{"formula": "migration of Mg atoms along the symmetric Σ7 [-111] tilt grain boundary on the (321) plane in fcc Rh", "xc": "RPBE", "remark": "the same calculation in r2SCAN missed its lab check", "segregation energy from its most stable site in bulk Rh (negative if bound) [eV]": -0.18}